Simulation summary

Crystal, Space group, System, Theory, Remark, Result
Ba2MgBr6, P-3m1, -, DFT-PBE, -, orientationally averaged effective hole mass (harmonic average) 3.561 m_e
LaSiGeTaO8, I-4m2, "+1.5% biaxial strain in the (100) plane, other dimensions held", AM05, doubtful, orientationally averaged effective hole mass (harmonic average) 0.957 m_e
SnSi4C5, I-4m2, +5.4% shear strain between [100] and [001], PBEsol+D3, doubtful, orientationally averaged effective hole mass (harmonic average) 0.687 m_e
MgZn4SeTe4, Imm2, -1.2% uniaxial strain along [001], DFT-PBE, -, orientationally averaged effective hole mass (harmonic average) 0.233 m_e; energy difference ΔE with respect to the unstrained lattice 0.473 meV atom⁻¹; longitudinal stress in uniaxial tension (+) or compression (−) -0.427 GPa
Mg3ZnO4, C2/m, -, DFT-PBEsol, -, orientationally averaged effective hole mass (harmonic average) 1.196 m_e
tetragonal LaVO4, I41/amd, +2% biaxial strain in the (100) plane, DFT (LDA), doubtful, orientationally averaged effective hole mass (harmonic average) 1.437 m_e
In2Ga3P5, R3m, -, optB88-vdW, -, orientationally averaged effective hole mass (harmonic average) 0.188 m_e
TlCu7O4, C2/m, -, PBE+D3(BJ), -, orientationally averaged effective hole mass (harmonic average) 0.358 m_e